compound; symmetry; system; theory; remark; result
NiBi(100) surface; #63; t_film = 5.5 Å; HSE03+SOC; doubtful; average DOS within approximately ±0.2 eV of the Fermi level 0.362 states/eV per atom
Sn3Te; P4/mmm; (110) surface, 12.3 Å film; HSE06 hybrid DFT; doubtful; average DOS within approximately ±0.2 eV of the Fermi level 0.395 states/eV per atom
Sr4Mg5La; #123; -; WC; -; average DOS within approximately ±0.2 eV of the Fermi level 0.879 states/eV per atom
NiGe; P6/mmm; (10-10) surface, 14.3 Å film; TASK; -; average DOS within approximately ±0.2 eV of the Fermi level 0.556 states/eV per atom
TiRuPtAl(110) surface; #99; t_film = 4.4 Å; DFT (PBEsol); -; average DOS within approximately ±0.2 eV of the Fermi level 0.685 states/eV per atom
WPd3Cu2(110) surface; #123; t_film = 3.9 Å; HSE06 hybrid DFT; -; average DOS within approximately ±0.2 eV of the Fermi level 0.467 states/eV per atom
Nb4AlB; P4/mcc; (101) surface, 7.7 Å film; vdW-DF2; -; average DOS within approximately ±0.2 eV of the Fermi level 0.833 states/eV per atom
Ta4In(100) surface; #12; t_film = 20.3 Å; HSE06 hybrid DFT; -; average DOS within approximately ±0.2 eV of the Fermi level 0.717 states/eV per atom
Sc6PtSe2(10-10) surface; #189; t_film = 6.5 Å; optB88-vdW; -; average DOS within approximately ±0.2 eV of the Fermi level 1.394 states/eV per atom
NbRh8(001) surface; #139; t_film = 3.8 Å; r²SCAN+rVV10; -; average DOS within approximately ±0.2 eV of the Fermi level 1.877 states/eV per atom
Mg3Y2Au4(11-20) surface; #164; t_film = 9.5 Å; HSE06 hybrid DFT; doubtful; average DOS within approximately ±0.2 eV of the Fermi level 0.466 states/eV per atom
La2Ni2Ga; #127; -; DFT-LDA; -; average DOS within approximately ±0.2 eV of the Fermi level 0.676 states/eV per atom
KRh2As2; I4/mmm; -; HSE06 hybrid DFT; -; average DOS within approximately ±0.2 eV of the Fermi level 0.240 states/eV per atom
Mn3Fe4(11-20) surface; #160; t_film = 6.1 Å; DFT (PBEsol); "not the ground state; doubtful"; "average DOS within approximately ±0.2 eV of the Fermi level 1.312 states/eV per atom; spin polarization around the Fermi energy 3.35 %; maximum spin magnetic moment on a single atom 2.825 μ_B"
V5Pd(100) surface; #12; t_film = 4.4 Å; r²SCAN+D3(BJ); doubtful; "average DOS within approximately ±0.2 eV of the Fermi level 1.108 states/eV per atom; spin polarization around the Fermi energy 49.38 %; maximum spin magnetic moment on a single atom 1.990 μ_B"
NbGeTe4; #36; 2D sheet, layer count 1; DFT-LDA; -; average DOS within approximately ±0.2 eV of the Fermi level 0.486 states/eV per atom
PdNi6(11-20) surface; #166; t_film = 6.3 Å; DFT (PBEsol); -; "average DOS within approximately ±0.2 eV of the Fermi level 1.714 states/eV per atom; spin polarization around the Fermi energy -77.50 %; maximum spin magnetic moment on a single atom 0.839 μ_B"
Nb7Mo(100) surface; #139; t_film = 6.9 Å; r2SCAN meta-GGA; doubtful; average DOS within approximately ±0.2 eV of the Fermi level 1.266 states/eV per atom
VNbO4; Cmm2; (100) surface, 9.9 Å film; HISS; -; "average DOS within approximately ±0.2 eV of the Fermi level 0.096 states/eV per atom; spin polarization around the Fermi energy 31.00 %; maximum spin magnetic moment on a single atom 1.658 μ_B"
Sc3Pt2Al(100) surface; #71; t_film = 5.3 Å; HISS+SOC; -; average DOS within approximately ±0.2 eV of the Fermi level 0.387 states/eV per atom
AuPd2InSn2(10-10) surface; #164; t_film = 15.9 Å; r²SCAN+SOC; -; average DOS within approximately ±0.2 eV of the Fermi level 0.449 states/eV per atom
SrRhBi(010) surface; #11; t_film = 9.0 Å; SG4; -; average DOS within approximately ±0.2 eV of the Fermi level 0.745 states/eV per atom
Fr2TaCl6; Fm-3m; -; HSEsol; -; average DOS within approximately ±0.2 eV of the Fermi level 1.203 states/eV per atom
CaMgIn(100) surface; #129; t_film = 8.9 Å; r2SCAN meta-GGA; -; average DOS within approximately ±0.2 eV of the Fermi level 0.502 states/eV per atom
ScNiAl2(001) surface; #63; t_film = 10.0 Å; r²SCAN+rVV10; -; average DOS within approximately ±0.2 eV of the Fermi level 0.562 states/eV per atom
RhNiP(100) surface; #129; t_film = 5.2 Å; r²SCAN+rVV10; -; average DOS within approximately ±0.2 eV of the Fermi level 0.507 states/eV per atom
Ag2Cu7(100) surface; #12; t_film = 5.2 Å; DFT (PBEsol); -; average DOS within approximately ±0.2 eV of the Fermi level 0.328 states/eV per atom
La3ZnN; -; slab model of the (11-20) surface, ~11 Å thick, indexed on the ordered crystal's axes; r2SCAN meta-GGA; -; average DOS within approximately ±0.2 eV of the Fermi level 0.819 states/eV per atom
CaLa2Ni2; #65; -; N12; -; average DOS within approximately ±0.2 eV of the Fermi level 1.058 states/eV per atom
CoNiAl6; #160; -; r2SCAN meta-GGA; -; "average DOS within approximately ±0.2 eV of the Fermi level 0.481 states/eV per atom; spin polarization around the Fermi energy -25.16 %; maximum spin magnetic moment on a single atom 1.777 μ_B"
ZrSnSe4; #31; 2D sheet, layer count 1; rVV10; -; average DOS within approximately ±0.2 eV of the Fermi level 0.246 states/eV per atom
IrAgGe2; #31; -; r2SCAN meta-GGA; -; average DOS within approximately ±0.2 eV of the Fermi level 0.308 states/eV per atom